Task: estimate the RPBE result for H at the Σ13 (510)[001] symmetric tilt grain boundary in bcc W (1.3 solute atoms per nm²) (remark: the same calculation in r2SCAN missed its lab check).
Answer: segregation energy from its most stable site in bulk W (negative if bound) (most stable site) -1.19 eV